{"formula": "NbReS4", "sg": "P-6m2, hexagonal", "case": "external pressure of 6 GPa", "xc": "MS2", "D(E) averaged from about 0.2 eV below to about 0.2 eV above EF [states/eV per atom]": 0.687}
{"formula": "MgAlPO5", "sg": "P21/c, monoclinic", "case": "shear strain of +2.25% between the [010] and [001] directions", "xc": "PBEsol", "remark": "without LO-TO splitting", "ω_max(Γ) [cm^-1]": 1155}
{"formula": "Hf4CoIr3Sb4", "sg": "P-43m, cubic", "xc": "LDA", "GH [GPa]": 82.41, "Hill-averaged Young's modulus [GPa]": 215.2, "elastic tensor component C11 [GPa]": 290.1, "elastic tensor component C12 [GPa]": 132.0, "elastic tensor component C44 [GPa]": 84.70}
{"formula": "Ru2NiGe2Si", "sg": "P3m1, trigonal", "case": "external pressure of 3 GPa", "xc": "PBEsol", "theoretical energy band gap [eV]": 0.0}